Calculated properties

formula	space group	method	result
Al2 N1 P1	No. 26	PET-MAD-S 1.6+D3(BJ) (machine-learned potential)	ΔEf -1.0 eV/atom
V5Mo	C2/m	OFR2	density of electronic states g(E) within roughly 0.2 eV on either side of the Fermi level 1.449 states/eV per atom